DFT-PBE predicts that Si2GeO6 (C222, orthorhombic) (remark: doubtful: it includes the strain energy of another functional's geometry) has an energy of mixing from SiO2 and GeO2 in the P6222 structure of 4.738 meV/atom.